GGA-PBEsol run on a single Ta adatom on Au(111) under 3% of biaxial tension (remark: not checked against measurements; the adatom is metastable, as it's lower once it enters or rearranges the surface) finished: barrier for exchange with a surface atom = 0.090 eV